Calculations on MgCdTe2 (Amm2) with PBEsol yield an onset of the high-absorption region (α ≥ 10/μm) of 2.469 eV, an optical reflectivity at a wavelength of 589 nm of 27.38 %, a n(589 nm) of 3.184, an imaginary part of the refractive index at 589 nm of 0.180, a n(193 nm) of 1.142 and an imaginary part of the refractive index at 193 nm of 2.439.
Calculations on K2MgCl2I2 (I4/mmm) (P = 0.5 GPa) with MN12-SX yield an onset of the high-absorption region (α ≥ 10/μm) of 6.125 eV, an optical reflectivity at a wavelength of 589 nm of 8.164 %, a n(589 nm) of 1.800, an imaginary part of the refractive index at 589 nm of 0.000, a n(193 nm) of 2.433 and an imaginary part of the refractive index at 193 nm of 0.207.
With r2SCAN, we obtain for InGa4AlN6 (P3) (-1.5% uniaxial strain parallel to [0001]) an onset of the high-absorption region (α ≥ 10/μm) of 3.817 eV, an optical reflectivity at a wavelength of 589 nm of 17.93 %, a n(589 nm) of 2.469, an imaginary part of the refractive index at 589 nm of 0.003, a n(193 nm) of 2.737 and an imaginary part of the refractive index at 193 nm of 1.072.
With mBEEF, we obtain for Sb2O3 (P63mc) (P = 12 GPa) an onset of the high-absorption region (α ≥ 10/μm) of 2.460 eV, an optical reflectivity at a wavelength of 589 nm of 28.65 %, a n(589 nm) of 3.266, an imaginary part of the refractive index at 589 nm of 0.334, a n(193 nm) of 2.335 and an imaginary part of the refractive index at 193 nm of 2.059. Measurements on Sb2O3 (phase not stated) at ambient pressure find a refractive index of 2.1 (powder, pigment, average index).
With PBEsol, we obtain for Li2SrGeSe4 (I-42m) (P = 1 GPa) an onset of the high-absorption region (α ≥ 10/μm) of 2.737 eV, an optical reflectivity at a wavelength of 589 nm of 25.24 %, a n(589 nm) of 3.019, an imaginary part of the refractive index at 589 nm of 0.026, a n(193 nm) of 1.989 and an imaginary part of the refractive index at 193 nm of 2.039.
With HSE06, we obtain for Al4CO4 (Cmc21) (+1% uniaxial strain parallel to [100]) an onset of the high-absorption region (α ≥ 10/μm) of 6.255 eV, an optical reflectivity at a wavelength of 589 nm of 7.266 %, a n(589 nm) of 1.738, an imaginary part of the refractive index at 589 nm of 0.000, a n(193 nm) of 2.110 and an imaginary part of the refractive index at 193 nm of 0.166. In the lab, unstrained Al4CO4 (orthorhombic) shows a refractive index of 1.985 (at 589 nm, least principal value).
With r2SCAN, we obtain for ordered AlP0.4As0.6 (I-4m2) (P = 4 GPa) an onset of the high-absorption region (α ≥ 10/μm) of 3.808 eV, an optical reflectivity at a wavelength of 589 nm of 25.65 %, a n(589 nm) of 3.052, an imaginary part of the refractive index at 589 nm of 0.001, a n(193 nm) of 1.612 and an imaginary part of the refractive index at 193 nm of 3.079.
With r2SCAN0, we obtain for chalcopyrite AgGaS2 ((100)-plane biaxial strain: +2.4%) an onset of the high-absorption region (α ≥ 10/μm) of 4.204 eV, an optical reflectivity at a wavelength of 589 nm of 16.59 %, a n(589 nm) of 2.375, an imaginary part of the refractive index at 589 nm of 0.000, a n(193 nm) of 2.784 and an imaginary part of the refractive index at 193 nm of 1.029. Experiment gives unstrained AgGaS2 (chalcopyrite, I-42d) a refractive index of 2.4.